Simulation summary

r²SCAN+rVV10 gives HfCl4 adsorbed on a full inhibitor layer of butylphosphonic acid (bound by BuPO3H2 → PC4H10O3* + ½ H2; 5.6 per nm²) on clean (100)-oriented TiN surface (A = 1.78 nm² per cell) (remark: not checked against measurements; its electronic state is in doubt) a molecular adsorption energy (negative if bound) of -0.32 eV.